First-principles data

| crystal | symmetry | case | theory | remark | result |
|---|---|---|---|---|---|
| monoclinic HgCd2Mg3Te6 | Cm | neutral antisite Mg on the Cd sublattice (Mg_{Cd}) (site 2 of 2), 36-site supercell, all Δμ = 0 relative to the elemental phases | LAK | doubtful: it includes the strain energy of another functional's geometry | formation energy -0.76 eV |
| ScPtSn | F-43m | - | PBEsol+SOC | - | density of states within about 0.2 eV of the Fermi level 0.867 states/eV per atom; mean Fermi velocity 3.256 10⁵ m/s |